Calculated properties

Within r2SCAN-D4//PBE0-D3(BJ), the gas-phase reaction NbF5(NMe3) → NbF5 + NMe3 (remark: not checked against measurements) is found to have a bond dissociation enthalpy at 298 K of 119.5 kJ/mol.